* amorphous 10:1:1 indium-gallium-zinc oxide, Ga atom (neighbours O at 1.82, 1.82, 1.89 and 1.89 Å; nearest metal In at 3.04 Å), melt-quench model no. 1, without defects: r2SCAN ΔSCF (remark: not checked against measurements; a learned potential made the glass) ΔBE(Ga 2p) relative to the Ga mean in the defect-free film 0.45 eV
* gas-phase reaction SiI3 → SiI2 + I: a collision-limit estimate on ωB97M-V//PBE0-D3(BJ) (remark: not checked against measurements) log10 k∞ (s⁻¹), upper bound, 200 °C 1.8, log10 k∞ (s⁻¹), upper bound, 300 °C 4.4, log10 k∞ (s⁻¹), upper bound, 400 °C 6.1
* monoclinic Ba3Cd2Sb4 (barium cadmium antimonide) in C2/m, No. 12, crystal structure from r²SCAN, cell edges b, c, a in order of increasing length: LAK + Boltzmann transport with a constant relaxation time (remark: the same calculation in r2SCAN missed its lab check on Hall coefficients for a constant mean free path; without dispersion, so weakly bound layers or chains may lie too far apart; its Fermi surface is small, so slight doping could change this greatly; so anisotropic that a polycrystal's value can lie far from the mean) ordinary ⟨RH⟩ (295 K, B → 0, orientation average) 122 ×10⁻¹⁰ m³/C
* amorphous HfO2 with 6.7 OH per 100 Å² of surface, reaction O-H* + Hf(MeCp)2Me(OMe) → O-Hf(MeCp)2(OMe)* + CH4 (Hf(MeCp)2Me(OMe) = methoxo(methyl)bis(methylcyclopentadienyl)hafnium) at a full inhibitor layer of butanethiol (bound by BuSH + OH* → C4H9S* + H2O; 3.3 per nm²), less one molecule per cell,, lateral cell area 1.19 nm², under 10 Pa of gas: transition-state theory on ωB97M-V//r2SCAN+rVV10 (remark: not checked against measurements; one patch of a glass that a learned potential made; with estimated vibrations) log10 of the first-order rate constant for reaction of the adsorbed species, in s⁻¹, at 250 °C 4.6
* wurtzite zinc oxide, vacancy–vacancy complex (V_O–V_Zn), charge +2, spin 1, about Cs symmetry, nucleus: O with 3 Zn at 2.00 to 2.01 Å, with the most spin, mean of 2 alike: r2SCAN on HSE06 geometries ¹⁷O nuclear quadrupole coupling e²Qq/h -6.88 MHz, site spin magnetisation (Voronoi-cell integration) 0.568 electrons
* oxygen interstitial in melt-quenched amorphous InGaZnO4 (3 K/ps), at a site where it rests at charge 0 as a peroxide ion, with O bonded to Ga at 1.89 Å, Zn at 2.01 Å, Ga at 2.27 Å, and O bonded to Ga at 1.96 Å, Zn at 2.26 Å: HSE06 (remark: a learned potential made the glass; not checked against measurements, and a related check on crystals missed; a single hole may be bound too weakly; one site in one model) (0/-) CTL below the CBM 1.01 eV, (-/2-) CTL below the CBM 0.94 eV, (0/-) CTL above the VBM 1.57 eV, (-/2-) CTL above the VBM 1.64 eV
* gas-phase ion-pair formation e⁻ + SiMe3(OPh) → SiMe2(OPh)⁺ + CH3⁻ + e⁻: r2SCAN-D4//ωB97X-D3(BJ) (remark: not checked against measurements) thermodynamic threshold energy at 0 K 9.94 eV
* cubic tungsten in Im-3m, No. 229, V_W at the (112) CTB (coherent twin boundary): r2SCAN (remark: not checked against measurements; the reference site may not be converged) ΔE_seg (site adjacent to the fault plane, nearest position, negative = segregation favored) 0.242 eV, segregation energy at the lowest-energy site near the fault (negative = bound) -0.573 eV
* amorphous Si3N4 with 4.3 NH2 and 4.3 NH per nm², reaction N-H* + MoO2Cl2 → N-MoO2Cl* + HCl at a full inhibitor layer of benzotriazole (bound by benzotriazole + NH2* → C6H4N3* + NH3; 3.4 per nm²), less one molecule per cell,, 1.16 nm² cell: rev-vdW-DF2//r2SCAN+rVV10 (remark: not checked against measurements; its edge-sharing tetrahedra may be unusually reactive; one patch of a glass that a learned potential made; the slab has a lower form) ETS relative to the separated reactants 0.46 eV, activation barrier relative to the adsorbed state 1.47 eV, reaction energy to the adsorbed products, relative to the separated reactants 0.28 eV, ΔE_rxn (separated reactants → separated products) 0.06 eV
* a-Al2O3 functionalized with OH at 7.2 groups/nm², Cl atom (bonded to In, and to Al of the surface) of intact adsorbed InCl3, 0.90 nm⁻² coverage: PBEsol ΔSCF on r2SCAN+rVV10 geometries (remark: not checked against measurements; one small patch, and a learned potential made the glass; the surface is metastable, as it has a lower form; a bond of the surface opens) Cl 2p3/2 core-level shift (CLS) from the line of Cl bound to In in gas-phase InCl3 -2.38 eV
* dissociative electron capture by NiCl(NH2) in the gas phase giving NiCl + NH2⁻: ωB97M-V//ωB97X-D3(BJ) (remark: not checked against measurements; an electronic state is unsure) thermodynamic threshold energy at 0 K 2.37 eV
* addition reaction OsO4 + HCHO → OsO2(HCOO)(OH) in the gas phase: transition-state theory with Eckart tunneling on CCSD(T)//ωB97X-D3(BJ) (remark: not checked against measurements; may be far slower at low pressure; its basis overbinds saddles with such heavy atoms, so the barrier is probably too low) decadic logarithm of the reaction rate constant in cm³ per molecule per second at 100 °C in the high-pressure limit -27.6, decadic logarithm of the reaction rate constant in cm³ per molecule per second at 200 °C in the high-pressure limit -24.6, decadic logarithm of the reaction rate constant in cm³ per molecule per second at 300 °C in the high-pressure limit -22.6, decadic logarithm of the reaction rate constant in cm³ per molecule per second at 400 °C in the high-pressure limit -21.1
* adsorbed CH3C(CH)CH3 on Ru(10-15): rev-vdW-DF2 nearest-neighbour C_ads–Ru_surf distance 2.04 Å, nearest-neighbour H_ads–Ru_surf distance 1.96 Å, internal C-H bond length of the adsorbate 1.17 Å, largest C-C bond length inside the adsorbate 1.51 Å
* amorphous SiO2 after drying, with 1.4 free OH/nm² and exposed, strained Si centers, O atom (bonded to C, and to Si of the surface) of intact adsorbed acetic acid, 0.69 nm⁻² coverage: r2SCAN ΔSCF on r2SCAN+rVV10 geometries (remark: its lab check passed, but had no case like this; one small patch, and a learned potential made the glass; the surface is metastable, as it has a lower form; at best metastable, as a reacted form is lower) O 1s core ionization energy (relative to the vacuum level of the surface with no adsorbate, calibrated using one experimental peak) 540.07 eV, O 1s BE shift from the substrate signal 1.90 eV, O 1s core-level shift excluding final-state screening, relative to the same line of the substrate 1.87 eV, final-state relaxation term in BE(O 1s) − BE(substrate O 1s) 0.03 eV
* SiCl3CH3* dissociation into CH3* and SiCl3* on Ni(111): RPBE//rev-vdW-DF2 (remark: the path may rise further; only an estimate, as no saddle converged; further bonds break past the saddle) transition-state level on the energy profile, with the gas-phase reactant as zero 1.15 eV
* gas-phase silylation Cu(P(CH3)3)Cp + SiH4 → Cu(P(CH3)3)(SiH3) + CpH: r2SCAN-D4//ωB97X-D3(BJ) (remark: not checked against measurements; the saddle lies below the separated products) activation enthalpy at 298 K relative to the separated reactants on the singlet surface 88.9 kJ/mol
* adsorbed AlCl3 on θ-phase TaN(0001) with every next-layer N site taken by NH, molecular adsorption, coverage 1.12 nm⁻²: rev-vdW-DF2 (remark: not checked against measurements; an idealized termination; a bond of the surface opens) adsorption energy referenced to half a gas-phase Al2Cl6 molecule -1.17 eV
* hydrogenated amorphous silicon carbonitride (SiCN:H) with 39% H (modelled as Si36N22C28H54), one HCl molecule, at one cell's lowest site, centred 2.7 Å from the nearest atom of the undisturbed glass, closest contact H to N 1.66 Å, at rest: r2SCAN+rVV10 (remark: the glass is a bond-switching model; for the intact gas, which may also react with the glass) net Bader charge on the molecule -0.09 e, intramolecular bond length 1.371 Å, maximum host-atom displacement 0.09 Å, host strain energy 0.06 eV
* 4H-silicon carbide, ruthenium substituting for silicon, ground-state structure at each charge state q: HSE06 (remark: not checked against measurements) ΔE^f (q = 0, hydrostatic, ΔV/V0 = -1.5%) 112 meV, ΔE^f (q = 0, hydrostatic, ΔV/V0 = +1.5%) -107 meV, E_form(ε_biax = -2%) − E_form(ε_biax = 0), (001) plane, q = 0 260 meV, E_form(ε_biax = +2%) − E_form(ε_biax = 0), (001) plane, q = 0 -254 meV, change in defect formation energy at -1% strain under uniaxial stress along [100] for charge state 0, most favorable orientation 50 meV, change in defect formation energy at +1% strain under uniaxial stress along [100] for charge state 0, most favorable orientation -52 meV
* orthorhombic Ru2Si (ruthenium silicide) in Pnma, No. 62, unsupported (010) film with a thickness of 0.4 nm, made, number of atomic layers N = 2: r2SCAN (remark: not checked against measurements) energy ΔE above the bulk crystalline phase (T = 0 K) 0.959 eV atom⁻¹, effective surface energy γ_eff at 0 K (excess energy per nominal area) 2.36 J/m2
* amorphous In-Ga-Zn oxide (In:Ga:Zn = 2:1:3), O atom (bonded to 1 In and 2 Ga at 1.80 to 2.19 Å), defect-free, quenched sample 1: LAK on r2SCAN geometries (remark: such values missed their lab check; a learned potential made the glass; the sign means little, as η is near 1) ¹⁷O NMR quadrupolar coupling parameter C_Q 4.00 MHz
* interstitial F at the coincidence interface of Al-terminated θ-CuAl2(001) with TiN(001), 1 solute per 0.72 nm², 1:4 surface unit cell match, twist angle 0°, TiN strain 0.3% and 0.3%: r2SCAN (remark: not checked against measurements; an idealized interface, with no sites tried inside the TiN) E_seg,min (bulk interstitial reference in CuAl2, negative = bound) -0.88 eV
* AlCl3 adsorbed on Ge(111), with one Cl on each top Ge atom, coverage 0.80 per nm², intact: rev-vdW-DF2//r2SCAN+rVV10 (remark: not checked against measurements; counts from the monomer, though the vapour can be largely dimers) adsorption energy (negative if bound) -0.32 eV
* zinc blende ZnO with Be on 8.33% of the cation sites, stress-free, one quasi-random Zn44Be4O48 cell: HSE06 on r2SCAN+rVV10 geometries (remark: this method missed its lab check) theoretical bandgap energy (counting any defect levels) 2.7 eV
* zinc-blende SiGe in F-43m, No. 216, silicon monovacancy, an ordered alloy, charge -2, spin 1, about C3v symmetry, nucleus: Si with 4 Ge at 2.40 to 2.44 Å, 2.44 Å from the atom with the most spin, mean of 6 alike: r2SCAN on HSE06 geometries (remark: the ground state is unsure; the isotropic part lacks core polarization) isotropic hyperfine interaction with the ²⁹Si nucleus -16.9 MHz, ²⁹Si anisotropic HFCC A_aniso (A∥ = A_iso + 2A_aniso) -2.99 MHz
* Cu(111) (clean surface), reaction HfCp(NMe2)3 → C11H22HfN3* + H* (by C-H scission; HfCp(NMe2)3 = (cyclopentadienyl)tris(dimethylamido)hafnium) at a full inhibitor layer of butanethiol (bound by BuSH → C4H9S* + ½ H2; 6.1 per nm²), less one molecule per cell,, 1.48 nm² surface unit cell: optB88-vdW//r2SCAN+rVV10 (remark: not checked against measurements; a surface atom is drawn up, over an unknown barrier; an unconfirmed saddle) ETS relative to the separated reactants 1.48 eV, activation barrier relative to the adsorbed state 2.48 eV, increase in TS energy caused by the inhibitor, relative to the uninhibited surface, each at its best site 2.01 eV
* polar orthorhombic (Pca21) Hf0.5Zr0.5O2 with Sn on 6.25% of the cation sites, (111) film at 0% biaxial strain, one quasi-random Hf15Zr15Sn2O64 cell: r2SCAN+rVV10 volume/cation 33.49 Å^3, mean polar off-site displacement of the anion sublattice from fluorite 0.281 Å, mean in-plane stress (tensile positive) -0.2 GPa
* bare RuAl(110), C atom (bonded to 3 H and N, and to Ru of the surface; one of 2 alike) of intact adsorbed Sn(NMe2)4, coverage 1.00 per nm²: PBEsol ΔSCF on r2SCAN+rVV10 geometries (remark: its lab check passed, but had no case like this; partly dissociated, with a bond stretched by over 18%; at best metastable, as a reacted form is lower) C 1s binding energy (referenced to the Fermi level, calibrated to one measured line) 285.24 eV
* orthorhombic titanium monosilicide in Pnma, No. 62, silicon monovacancy: PBEsol + dilute-defect thermodynamics (remark: the same calculation in r2SCAN missed its lab check on diffusion in compounds) E_f^eff (300 °C, stoichiometric) 2.38 eV, apparent defect formation energy at 300 °C, 0.2 at.% excess Si 4.07 eV, apparent defect formation energy at 300 °C, 0.2 at.% excess Ti 0.72 eV
* interstitial H in amorphous In-Ga oxide (In:Ga = 3:1), 180-atom sample no. 7, Fermi level at the conduction band minimum, against ½H2: HSE06 (remark: a learned potential made the glass; the activation energy is too high, to judge by measurements) sum of the lowest formation energy and the long-range migration barrier, charge +1 -0.01 eV
* isolated neutral C–Al atom pair, most stable electronic state found, E = 0 for the dissociated atoms: scalar-relativistic ωB97M-V (remark: not checked against measurements) interaction energy at a separation of 0.07 Å 10152.0 eV, interaction energy at a separation of 0.1 Å 6035.9 eV, interaction energy at a separation of 0.125 Å 4239.5 eV, interaction energy at a separation of 0.15 Å 3129.1 eV, interaction energy at a separation of 0.2 Å 1899.7 eV, interaction energy at a separation of 0.25 Å 1259.3 eV
* H-covered Si(001)-2×1, band of the Si-H stretch of SiH2 bonded to two Si (the lower in wavenumber of 2 such; one mode per cell) at the reacting site before the step H* + H* → H2(g) (with both atoms from the first of two neighbouring top atoms that aren't dimerised (SiH-H and GeH-H); each site atom also has an outer H), 2.4 nm² cell: PBEsol average length of the stretching bonds 1.509 Å